| Compound | System | Functional | Remark | Kinetic energy of the slab (at 0.7 fs) [eV] | Kinetic energy of the slab (at 4 fs) [eV] | Kinetic energy of the slab (at 7.4 fs) [eV] | Kinetic energy of the slab (at 10.9 fs) [eV] | Kinetic energy of the slab (at 14.9 fs) [eV] | Kinetic energy of the slab (at 20.6 fs) [eV] |
|---|---|---|---|---|---|---|---|---|---|
| bare W(100) slab | one impact of a neutral 8 eV He atom, normal impact, aim point at in-plane distances of 1.29 and 1.64 Å from two outermost-layer W atoms, sample at 0 K, depths referenced to the topmost host atom, negative outward | r²SCAN molecular dynamics | one trajectory, not a mean | 0.00 | 0.00 | 0.00 | 0.00 | 0.02 | 0.22 |